Computed values

Q: What does an independent-particle absorption spectrum (r2SCAN+D3, shifted to HSE06's gap) give for cubic K3NbS4 (I-43m)?
A: The photon energy at which the absorption coefficient reaches 1 μm⁻¹ is 3.10 eV, the electronic contribution to the relative permittivity at the independent-particle level is 4.40, the spread in the absorption edge across light polarizations is 0.00 eV and the calculated absorption onset relative to the band gap is 0.00 eV.

Task: estimate the r2SCAN meta-GGA result for rhombohedral Ti6Re (R-3).
Answer: enthalpy of formation -0.1 eV/atom

Q: What does r2SCAN+rVV10 give for Y2CI (P63/mmc)?
A: The hyperbolic bandwidth is 0.29 eV, the CIELAB chroma is 5, the CIE 1976 lightness (L*) is 61, the color coordinate a* is -5, the b* value is 1 and the minimum plasma energy over polarizations is 1.54 eV.

Task: estimate the r2SCAN+rVV10 result for KSr3SiCl3 (Pm-3m).
Answer: magnetization M 0.0 μB per atom